Within r2SCAN+rVV10, Cl/Ru(10-10) with 6.5 Cl atoms nm⁻² adsorbed on the originally clean surface (surface area of 0.92 nm² per cell) (remark: from a provisional projection; r2SCAN+rVV10's magnetism here may be an artefact) is found to have a mean ICOHP per Cl-Ru bond, added Cl with 3 Ru neighbors of -1.85 eV and an average Cl–Ru ICOBI of added Cl atoms coordinated to 3 Ru of 0.26.